Computed values

crystal, symmetry, case, method, remark, specific surface energy [J/m^2]
rhombohedral RbBrF2, "R-3m, No. 166", "(11-20) face, d_slab = 4.6 Å", PBEsol, -, 0.12
AgSnBi, I4mm, "(110) surface, 11.9 Å film", WC, doubtful: it includes the strain energy of another functional's geometry, 0.42
PuNiC2, Amm2, "(010) surface, 4.5 Å film", HSE06, doubtful: it includes the strain energy of another functional's geometry, 1.92
orthorhombic Zr2Co2Sn, "Cmmm, No. 65", "(100) face, d_slab = 7.8 Å", PBEsol, -, 1.93